First-principles data

Crystal  System  Functional  Remark  Result
hydroxylated (111)-oriented slab of bixbyite In$_2$O$_3$ with 3.4 bridged OH groups per nm²  N atom (in C12H33HfN4; bonded to 2 C and Hf; N-C 1.45 to 1.46 Å, N-Hf 2.07 Å; one of 2 alike) of reacted Hf(NEtMe)4 (turned into C12H33HfN4 (with H from the slab, on O)), coverage = 0.56/nm2  HSE06 ΔSCF on r²SCAN+rVV10 geometries  not checked against measurements; other products may be lower  core-level N 1s binding-energy shift (relative to N bonded to 2 C and Hf in gaseous Hf(NEtMe)4) -0.53 eV
clean GaSb(110)  reaction NH2N(CH3)2(g) → NH2* + N(CH3)2* (dissociative adsorption; NH2 goes to the Sb atom and N(CH3)2 to the Ga atom) at two bonded surface atoms (bare Ga and bare Sb), 1.58 nm² cell  rev-vdW-DF2//r²SCAN+rVV10  not checked against measurements  adsorption energy before reaction (negative if bound) -1.13 eV; reaction energy (from the separated reactants to the product) -1.26 eV